1. As2Se3 (amorphous), reaction Se-Se + H2O → Se-OH + H-Se of one molecule with one Se-Se bond, at one 2.46 Å bond picked for a low transition state, with the attacked Se bonded to 1 As and 1 Se, and the leaving Se to 1 As and 1 Se at an angle of 80° to the bond: r²SCAN+rVV10 (remark: this method missed its lab check on reaction energies; a learned potential made the glass) ΔE_rxn (vs. free molecule + empty glass, negative = favourable) 1.02 eV